First-principles data

Compound & Symmetry & Theory & Result \\
\hline
Cr2SeS2 & Immm & r2SCAN shifted to the HSE06 gap & direct-transition absorption coefficient α(589 nm) 16 per μm \\
V2HfScO6 & P1 & r2SCAN+U shifted to the HSE06 gap & direct-transition absorption coefficient α(589 nm) 32 per μm \\
C28H8F10S4 & P-1 & r2SCAN+rVV10 shifted to the HSE06 gap & direct-transition absorption coefficient α(589 nm) 21 per μm \\
PdBiCl6 & C2/m & r2SCAN+rVV10 shifted to the HSE06 gap & direct-transition absorption coefficient α(589 nm) 40 per μm \\
Cs2MnAlS4 & Fddd & r2SCAN+rVV10 shifted to the HSE06 gap & direct-transition absorption coefficient α(589 nm) 7.7 per μm \\
FeRbH4 & C2/m & r2SCAN shifted to the HSE06 gap & direct-transition absorption coefficient α(589 nm) 16 per μm \\
Pb3Te2I2 & C2/m & r2SCAN+rVV10 shifted to the HSE06 gap & direct-transition absorption coefficient α(589 nm) 6.9 per μm; ideal solar cell efficiency for a 0.5 μm thick absorber with direct absorption only 24.4 % \\
C24H20FeN10O2 & P-1 & r2SCAN+rVV10 shifted to the HSE06 gap & direct-transition absorption coefficient α(589 nm) 26 per μm \\
Ba7Cr(BO3)6 & P-1 & r2SCAN+U shifted to the HSE06 gap & direct-transition absorption coefficient α(589 nm) 9.1 per μm \\
PdRb2I2Cl4 & I4/mmm & r2SCAN+rVV10 shifted to the HSE06 gap & direct-transition absorption coefficient α(589 nm) 39 per μm \\
Sr3LaV2O8 & Amm2 & r2SCAN+U shifted to the HSE06 gap & direct-transition absorption coefficient α(589 nm) 36 per μm \\
AuI7 & P-1 & r2SCAN+rVV10 shifted to the HSE06 gap & direct-transition absorption coefficient α(589 nm) 17 per μm \\
GeSe & I4/m & r2SCAN+rVV10 shifted to the HSE06 gap & direct-transition absorption coefficient α(589 nm) 29 per μm \\
GaCl & C2/m & r2SCAN+rVV10 shifted to the HSE06 gap & direct-transition absorption coefficient α(589 nm) 17 per μm \\
NiP3O9 & P-1 & r2SCAN+U shifted to the HSE06 gap & direct-transition absorption coefficient α(589 nm) 5.8 per μm \\
Mn4La3CaO10 & Pc & r2SCAN+U shifted to the HSE06 gap & direct-transition absorption coefficient α(589 nm) 37 per μm \\